Simulation summary

Compound, Symmetry, Case, Method, a [angstrom], Length of lattice vector b [angstrom], Cell parameter along the c axis [angstrom], avg. dopant–NN distance (4 neighbors) [angstrom], per-atom volume change ΔV/V_0 [%]
B2NP, Cm, "S substituting for N (site 2 of 3), 1 in 6", PBE, 15.26, 2.979, 5.140, 1.944, 5.324